Calculated properties

Formula; Case; Functional; Bader charge of N (mean over 3 atoms 3.2 Å from the defect's centre) [e]; Bader charge of Si (one atom 3.6 Å from the defect's centre) [e]; Bader charge of N (one atom 3.7 Å from the defect's centre) [e]
beta-Si3N4; Si antisite on the N site, net charge -1, at the N lattice position having 3 Si atoms 1.73 to 1.74 Å away; r2SCAN; -2.32; 3.08; -2.32